Calculated properties

LDA run on tetragonal (P42/nmc) Hf0.5Zr0.5O2 with Ca on 3.12% of the cation sites and Ta on 6.25% of the cation sites, stress-free, one quasi-random Zr15Hf14Ta2CaO64 cell (remark: not checked against measurements; the tetragonal cell is distorted, and is tetragonal only on average) finished: orientationally averaged ε∞ = 5.41